Calculated properties

Ba3SnNb2O9 [P4/mmm] was studied in MACE-MPA-0 (machine-learned potential) (remark: without LO-TO splitting), where its highest-frequency Γ mode without LO–TO splitting equals 523 cm⁻¹. Within PBEsol, Ge₇Si₃ [R3m] (remark: without LO-TO splitting) is found to have a highest-frequency Γ mode without LO–TO splitting of 466 cm⁻¹. Within PET-OMat-S (machine-learned potential), Zn₂SnSe₂Te [I4/mmm] (remark: without LO-TO splitting) is found to have a highest-frequency Γ mode without LO–TO splitting of 191 cm⁻¹. AlCu₂InO₄ [P2/m] was studied in PBE (remark: without LO-TO splitting), where its highest-frequency Γ mode without LO–TO splitting equals 676 cm⁻¹. Within PET-OMAD-S (machine-learned potential), δ′-NbN [P63/mmc] (remark: without LO-TO splitting) is found to have a highest-frequency Γ mode without LO–TO splitting of 554 cm⁻¹. Within MACE-MPA-0 (machine-learned potential), palladium(II) fluoride (PdF₂) [P4₂/mnm] (in the CoF₂ lattice) (remark: without LO-TO splitting) is found to have a highest-frequency Γ mode without LO–TO splitting of 508 cm⁻¹. BaHg [Pm3̄m] (biaxially strained by +1% in the (001) plane) was studied in PBE+D4 (remark: without LO-TO splitting), where its highest-frequency Γ mode without LO–TO splitting equals 72 cm⁻¹. In experiments on TlBr (Pm-3m), the zone-centre TO phonon is 43 cm⁻¹ (infrared reflectivity oscillator fit). Within PBEsol, rock-salt thallium bromide (remark: without LO-TO splitting) is found to have a highest-frequency Γ mode without LO–TO splitting of 61 cm⁻¹.